1. iridium(III) sulfide (Ir2S3) in Pbcn, (010) slab, 12.0 Å film: PBEsol valence band maximum below the vacuum level 5.34 eV
2. Lu2MoO6 in I-42m, (101) surface, 15.4 Å film: mBEEF valence band maximum below the vacuum level 7.01 eV
3. ordered Cs0.2Rb0.8Br(001) surface in I4/mmm, 17.3 Å film: optB88-vdW valence band maximum below the vacuum level 5.97 eV
4. BiGaSe3 in P21/m, (010) surface, 3.9 Å film: HSE06 valence band maximum below the vacuum level 6.38 eV
5. CsAcS2 in R-3m, (11-20) surface, 4.4 Å film: r²SCAN valence band maximum below the vacuum level 4.55 eV
6. SnPtS2Se2 in Cm, two-dimensional (2D) nanosheet, 1 layer: HSE06+D3 (remark: doubtful) valence band maximum below the vacuum level 6.01 eV
7. CaSnTeO6(11-20) surface in P312, 10.6 Å film: HISS valence band maximum below the vacuum level 8.71 eV
8. ordered Cd0.2Zn0.8Se0.4Te0.6(11-20) surface in R3m, 8.4 Å film: HSE06 valence band maximum below the vacuum level 5.94 eV
9. lithium aluminate (LiAlO2) in I41/amd, (110) slab, 6.9 Å film: r²SCAN valence band maximum below the vacuum level 5.74 eV
10. ordered In0.5Al0.5S(100) surface in C2, 10.0 Å film: r²SCAN valence band maximum below the vacuum level 4.87 eV
11. YAl3O6(100) surface in C2/c, 9.6 Å film: HSE06 valence band maximum below the vacuum level 5.92 eV
12. ordered Cd0.5Hg0.5Te, film, in (001) orientation,, about 12 Å thick (on the ordered crystal's own axes), with Se for the outermost Te: HSE12s valence band maximum below the vacuum level 5.29 eV
13. alpha-yttrium fluorosulfide(100) surface, 20.5 Å film: PBEsol valence band maximum below the vacuum level 5.54 eV
14. Ag4TeO5(100) surface in I4/m, 12.4 Å film: HSE06 valence band maximum below the vacuum level 6.70 eV
15. NaBeP(11-20) surface in P-6m2, 20.1 Å film: HSE06 valence band maximum below the vacuum level 4.33 eV
16. WMo2S6, two-dimensional (2D) nanosheet: WC valence band maximum below the vacuum level 5.88 eV